We ran HSE06 on Li$_{2}$MgZr$_{2}$N$_{4}$ in R$\bar{3}$m, rhombohedral and found that its calculated band gap is 2.40 eV.
We ran HSE06 on PaS$_{2}$I in Cmcm, orthorhombic and found that its calculated band gap is 0.77 eV.